Computed values

Task: estimate the r²SCAN result for the scandium chromium aluminum carbide Sc2CrAlC in P4/mmm, No. 123.
Answer: interband imaginary permittivity ε″ at 3 eV 12 and interband imaginary permittivity ε″ at 5 eV 7.7

Q: What does r²SCAN give for intermetallic Sc2Ru4Al3 in P-3m1, No. 164?
A: The interband imaginary permittivity ε″ at 0.5 eV is 47, the interband imaginary permittivity ε″ at 0.75 eV is 32, the interband imaginary permittivity ε″ at 1 eV is 16, the interband imaginary permittivity ε″ at 1.25 eV is 21, the interband imaginary permittivity ε″ at 1.5 eV is 31 and the interband imaginary permittivity ε″ at 2 eV is 23.

Q: What does r²SCAN give for intermetallic Mg3IrAg2In3 in P-62m, No. 189?
A: The interband imaginary permittivity ε″ at 0.5 eV is 64, the interband imaginary permittivity ε″ at 0.75 eV is 69, the interband imaginary permittivity ε″ at 1 eV is 54, the interband imaginary permittivity ε″ at 1.25 eV is 53, the interband imaginary permittivity ε″ at 1.5 eV is 45 and the interband imaginary permittivity ε″ at 2 eV is 23.

Task: estimate the r²SCAN result for full-Heusler ScCo2Sn.
Answer: interband imaginary permittivity ε″ at 3 eV 12 and interband imaginary permittivity ε″ at 5 eV 10